DFT results

Compound  Symmetry  Functional  Result
LaO(O2)  Cmcm, orthorhombic  r²SCAN  heat of formation -2.30 eV atom⁻¹
AgCdAlTe3  C2221, orthorhombic  derived from the RPA on the volume (on r²SCAN's orbitals)  RPA mass density 5.49 g cm⁻³